Simulation summary

* (11-20)-oriented ZnHgSeTe surface (space group R3m, No. 160), 6.6 Å film: PBE γ_surf 0.11 J/m^2
* YSc2In2N5 (space group C2/m), (110) surface, 9.4 Å film: rev-vdW-DF2 γ_surf 2.12 J/m^2